DFT-r2SCAN run on pyrite-type plumbic oxide, absolute temperature 300 K finished: lattice contribution to the thermal conductivity = 4.8 W/m·K, isotopically pure κph = 4.8 W/m·K, phonon thermal conductivity κph in grains of size 100 nm = 4.1 W/m·K, lattice heat diffusivity = 1.8 mm²/s, volumetric heat capacity at constant volume = 2.64 MJ/(m³ K), specific-heat-weighted anharmonic phonon linewidth in percent of frequency = 2.8
r2SCAN+rVV10 run on ordered Sr₀.₅Ca₀.₅S (P4/nmm), absolute temperature 600 K finished: κL along a = 5.4 W/m·K, κL along b = 5.4 W/m·K, κph ∥ c = 3.5 W/m·K
DFT-r2SCAN run on CuRhSnSe₄ (Imma), absolute temperature 600 K finished: κL along a = 2.2 W/m·K, κL along b = 2.5 W/m·K, κph ∥ c = 2.3 W/m·K
DFT-r2SCAN run on LaHfNbO₆ (P3̄1c), absolute temperature 600 K finished: lattice contribution to the thermal conductivity = 2.0 W/m·K, isotopically pure κph = 2.0 W/m·K, phonon thermal conductivity κph in grains of size 100 nm = 1.8 W/m·K, lattice heat diffusivity = 0.75 mm²/s, volumetric heat capacity at constant volume = 2.70 MJ/(m³ K), specific-heat-weighted anharmonic phonon linewidth in percent of frequency = 6.6